Ca located at the Σ5 (001) twist grain boundary of bcc Mo, 1 solute atom per 0.99 nm²; RPBE (remark: only its sign in r2SCAN was checked against measurements); solute-induced change in the work of separation per solute atom in the Rice-Wang model, lowest-energy site on either fracture surface (negative = embrittling) -3.36 eV